First-principles data

- hexagonal Ti$_4$InSn in P$\bar{6}$m2: LAK N(E) within ~0.2 eV of E$_F$ 0.894 states/eV per atom
- orthorhombic HfNb$_2$P in Cmcm, under biaxial strain of +1.5% in the (001) plane: HLE17 N(E) within ~0.2 eV of E$_F$ 0.479 states/eV per atom